Simulation summary

With HSE06 on r2SCAN geometries, we obtain for a Zn atom (bonded to 5 O; 3.95 Å from the defect) at an O vacancy (charge 0; the missing O was bonded to 3 Zn; nearest metals Zn at 1.5 Å, Zn at 1.7 Å, Zn at 1.7 Å, Zn at 2.9 Å and Zn at 3.2 Å) in amorphous In-Zn-O with In:Zn = 1:2 (remark: such values missed their lab check; a learned potential made the glass; the sign means little, as η is near 1) a nuclear quadrupole coupling constant C_Q of ⁶⁷Zn of 12.6 MHz.
Calculations on a Zn atom (bonded to 4 O at 1.98 to 2.03 Å) in amorphous In-Zn-O with In:Zn = 1:3 (melt-quench model no. 7, without defects) with DFT-r2SCAN (remark: such values missed their lab check; a learned potential made the glass; the sign means little, as η is near 1) yield a nuclear quadrupole coupling constant C_Q of ⁶⁷Zn of 10.2 MHz and a quadrupolar asymmetry parameter η_Q of 0.93.
Calculations on a Zn atom (bonded to 4 O and 1 H; to 4 O without the defect; 1.86 Å from the defect) at interstitial H (charge -1; as H on metal; nearest metals Zn at 1.7 Å, Zn at 1.9 Å, Zn at 2.5 Å, Zn at 2.8 Å and Zn at 3.1 Å) in amorphous In-Ga-Zn-O (In:Ga:Zn = 2:1:3) with LAK on r2SCAN geometries (remark: such values missed their lab check; a learned potential made the glass; usually not the lowest form at this charge; includes a lasting rearrangement of the glass) yield a nuclear quadrupole coupling constant C_Q of ⁶⁷Zn of 18.2 MHz.
With LAK on r2SCAN geometries, we obtain for a Zn atom (bonded to 4 O; 2.90 Å from the defect) at an O vacancy holding one H (charge +1; as H on metal; the missing O was bonded to 4 Zn; nearest metals Zn at 2.0 Å, Zn at 2.0 Å, Zn at 2.9 Å, Zn at 2.9 Å and Zn at 3.3 Å) in amorphous In-Ga-Zn-O (In:Ga:Zn = 1:3:6) (remark: such values missed their lab check; a learned potential made the glass; the sign means little, as η is near 1) a nuclear quadrupole coupling constant C_Q of ⁶⁷Zn of 24.3 MHz.
With DFT-r2SCAN, we obtain for a Zn atom (bonded to 3 O; to 4 O without the defect; 1.73 Å from the defect) at an O vacancy (charge 0; the missing O was bonded to 4 Zn; nearest metals Zn at 1.6 Å, Zn at 1.7 Å, Zn at 1.8 Å, Zn at 2.0 Å and Zn at 3.4 Å) in amorphous In-Zn-O with In:Zn = 1:5 (remark: such values missed their lab check; a learned potential made the glass; the sign means little, as η is near 1) a nuclear quadrupole coupling constant C_Q of ⁶⁷Zn of -16.1 MHz and a quadrupolar asymmetry parameter η_Q of 0.90.
Calculations on a Zn atom (bonded to 4 O; 3.18 Å from the defect) at interstitial H (charge -1; as H on metal; nearest metals Zn at 1.7 Å, Ga at 1.8 Å, Zn at 2.2 Å, Zn at 3.0 Å and Zn at 3.1 Å) in amorphous Ga-Zn-O with Ga:Zn = 1:5 with DFT-r2SCAN (remark: such values missed their lab check; a learned potential made the glass; usually not the lowest form at this charge) yield a nuclear quadrupole coupling constant C_Q of ⁶⁷Zn of 18.7 MHz and a quadrupolar asymmetry parameter η_Q of 0.59.
With DFT-r2SCAN, we obtain for a Zn atom (bonded to 4 O at 1.86 to 2.00 Å) in amorphous Ga-Zn oxide (Ga:Zn = 1:1) (defect-free, quenched sample 4) (remark: such values missed their lab check; a learned potential made the glass) a nuclear quadrupole coupling constant C_Q of ⁶⁷Zn of -13.8 MHz and a quadrupolar asymmetry parameter η_Q of 0.64.
With HSE06 on r2SCAN geometries, we obtain for a Zn atom (bonded to 3 O and 1 H; to 4 O without the defect; 1.82 Å from the defect) at an O vacancy holding one H (charge +1; as H on metal; the missing O was bonded to 2 Ga and 1 Zn; nearest metals Zn at 1.9 Å, Ga at 2.0 Å, Ga at 2.4 Å, Zn at 3.2 Å and Ga at 3.3 Å) in amorphous Ga-Zn-O with Ga:Zn = 1:2 (remark: such values missed their lab check; a learned potential made the glass) a nuclear quadrupole coupling constant C_Q of ⁶⁷Zn of -26.4 MHz.
Calculations on a Zn atom (bonded to 4 O; 3.08 Å from the defect) at interstitial H (charge +1; as a hydroxyl; nearest metals Ga at 2.4 Å, Zn at 2.5 Å, Ga at 2.7 Å, Zn at 2.8 Å and In at 2.9 Å) in amorphous In-Ga-Zn oxide (In:Ga:Zn = 1:1:2) with HSE06 on r2SCAN geometries (remark: such values missed their lab check; a learned potential made the glass) yield a nuclear quadrupole coupling constant C_Q of ⁶⁷Zn of 21.0 MHz.
With DFT-r2SCAN, we obtain for a Zn atom (bonded to 4 O; 3.40 Å from the defect) at an O vacancy (charge +2; the missing O was bonded to 1 In and 2 Zn; nearest metals Zn at 1.9 Å, Zn at 2.2 Å, Zn at 2.6 Å, In at 3.0 Å and In at 3.4 Å) in amorphous In-Ga-Zn-O (In:Ga:Zn = 1:1:4) (remark: such values missed their lab check; a learned potential made the glass; the sign means little, as η is near 1) a nuclear quadrupole coupling constant C_Q of ⁶⁷Zn of -15.9 MHz and a quadrupolar asymmetry parameter η_Q of 0.92.
With DFT-r2SCAN, we obtain for a Zn atom (bonded to 4 O; 2.07 Å from the defect) at an O vacancy (charge 0; the missing O was bonded to 4 Zn; nearest metals Zn at 1.6 Å, Zn at 1.6 Å, Zn at 1.7 Å, Zn at 2.1 Å and Ga at 3.5 Å) in amorphous In-Ga-Zn-O (In:Ga:Zn = 5:1:6) (remark: such values missed their lab check; a learned potential made the glass) a nuclear quadrupole coupling constant C_Q of ⁶⁷Zn of 31.6 MHz and a quadrupolar asymmetry parameter η_Q of 0.20.
Calculations on a Zn atom (bonded to 4 O; 3.46 Å from the defect) at interstitial H (charge -1; as H on metal; nearest metals Zn at 1.7 Å, In at 1.9 Å, Zn at 2.8 Å, Zn at 3.0 Å and Zn at 3.4 Å) in amorphous In-Zn-O with In:Zn = 2:1 with DFT-r2SCAN (remark: such values missed their lab check; a learned potential made the glass; usually not the lowest form at this charge; includes a lasting rearrangement of the glass) yield a nuclear quadrupole coupling constant C_Q of ⁶⁷Zn of -25.7 MHz and a quadrupolar asymmetry parameter η_Q of 0.14.